Calculated properties

Crystal & Symmetry & System & Method & Net moment [μB/atom] \\
\hline
MnAlGe (manganese aluminum germanide) & - & (100) slab, about 8 Å thick, with Cr for the outermost Mn & RPBE & 0.85 \\
Fe & - & (110) slab, about 10 Å thick & DFT-PBE & 2.37 \\
hexagonal FeGe & P6/mmm & (10-10) surface, 5.7 Å film & DFT (LDA) & 0.89 \\
Heusler ZrCo2Sn & Fm-3m & (110) surface, 4.4 Å film & r2SCAN+rVV10 & 0.24 \\
Ta6Fe7 & R-3m & - & DFT (r2SCAN) & 1.03 \\
Co-Ni compound CoNi$_6$ & C2/m & (100) surface plane, 5.0 Å film & DFT-PBEsol & 0.83 \\
Pr$_2$O$_3$ (praseodymium oxide) & P$\bar{3}$m1 & (0001) surface plane, 5.9 Å film & DFT (r2SCAN) & 0.80 \\
NbMnGe4 & - & (100) film, about 8 Å thick ({001} on the underlying tetragonal axes), with Sn for the outermost Ge & DFT (r2SCAN) & 0.46 \\